| compound | symmetry | theory | remark | energy of mixing from GaAlO3 and InAlO3 in the Cm structure [meV/atom] |
|---|---|---|---|---|
| InGaAl2O6 | Cm | DFT (PBEsol) | doubtful: the cell and its end members may not have kept one structure | -17.88 |